Computed values

Formula, Symmetry, Functional, Static dielectric constant
Mn2O6SnTi, "R3, #146", r2SCAN+U and HSE06, 22.7
Bi2CuO12Se4, "P2_1/c, #14", r2SCAN and HSE06, 15.1
AgBGeO4, "I-4, #82", r2SCAN, 7.4
BaGd2O4, Fd-3m, r2SCAN and HSE06, 17.0